DFT results

At the HSE06 level, Cd2ZnHgSe2Te2 in Cm (remark: doubtful: it includes the strain energy of another functional's geometry) shows an energy of mixing from CdZnSeTe and CdHgSeTe in the R3m structure of -1.766 meV/atom.